RPBE//rev-vdW-DF2 gives atomic F adsorbed on Si-terminated PtSi(011) (axes b < a < c) precovered with 10.1 Si per nm² (1.58 nm² cell) (remark: the same calculation in rev-vdW-DF2 missed its lab check on clean surfaces) an adsorption energy, with more negative values meaning stronger binding of -5.18 eV and an adsorption energy relative to that on the clean surface (positive = destabilized) of 0.12 eV. RPBE-D3//r2SCAN+rVV10 predicts that acetylacetone (enol) adsorbed on GaN(10-10), with one OH on each top Ga and one H on each top N (coverage 1.01 per nm², intact) (remark: not checked against measurements) has an E$_{ad}$ (negative values indicate attraction to the surface) of -0.63 eV. r2SCAN+rVV10//rev-vdW-DF2 predicts that AlH3(N(CH3)3) adsorbed on Al/Rh-terminated RhAl(110) precovered with 15.8 Al per nm² (1.01 nm² cell) (remark: the same calculation in rev-vdW-DF2 missed its lab check on clean surfaces; the surface itself rearranges; an adsorbed state may be short-lived) has an adsorption energy, with more negative values meaning stronger binding of -1.19 eV. RPBE//rev-vdW-DF2 gives Al(CH$_{3}$)$_{2}$Cl on Al-terminated NiAl(100) (remark: the same calculation in rev-vdW-DF2 missed its lab check) an adsorption energy, with more negative values meaning stronger binding of -1.07 eV and a formation energy relative to Al(s), CH$_{4}$(g), HCl(g) and H$_{2}$(g) of -0.82 eV. ωB97M-V//r2SCAN+rVV10 gives N2H4 adsorbed on bare wurtzite ZnO(10-10) (coverage 0.75 per nm², intact) an E$_{ad}$ (negative values indicate attraction to the surface) of -1.92 eV. r2SCAN+rVV10//rev-vdW-DF2 predicts that SiH$_{4}$ adsorbed on a Ru(10$\bar{1}$5) slab already carrying 2.4 Me-amd per nm² (1.69 nm² cell, Me-amd: N,N'-dimethylacetamidinate) (remark: the same calculation in rev-vdW-DF2 missed its lab check on clean surfaces; an adsorbed state may be short-lived; only a state on top of the layer, and a chemisorbed one may have been missed; it may split as it lands) has an adsorption energy, with more negative values meaning stronger binding of -0.38 eV. RPBE//rev-vdW-DF2 gives atomic I on Co–Si-terminated CoSi(100) in the presence of 5.1 preadsorbed I per nm² (1.17 nm² cell) (remark: the same calculation in rev-vdW-DF2 missed its lab check on clean surfaces; the layer rearranges into a higher form than its reference, and a lower one may exist; the search may have missed a lower arrangement of the layer) an adsorption energy, with more negative values meaning stronger binding of -0.44 eV and an adsorption energy relative to that on the clean surface (positive = destabilized) of 1.75 eV. r2SCAN+rVV10//rev-vdW-DF2 predicts that SiH$_{3}$Cl/Si-terminated NbSi$_{2}$(10$\bar{1}$2) with an Br precoverage of 6.5 nm⁻² (1.53 nm² cell) (remark: the same calculation in rev-vdW-DF2 missed its lab check on clean surfaces; the surface itself rearranges) has an adsorption energy, with more negative values meaning stronger binding of -0.31 eV.